First-principles data

We ran DD-PBE0 on HSE06 geometries on La on Zr's site next to Ti on Zr's site in monoclinic ZrO2 (P21/c) (charge 0, spin 1/2, about C1 symmetry) (remark: a lower, rearranged state exists) and found that its sum of La atomic spin populations is 0.01 electrons, its sum of O atomic spin populations is 1.03 electrons, its sum of Ti atomic spin populations is -0.01 electrons and its sum of Zr atomic spin populations is -0.03 electrons.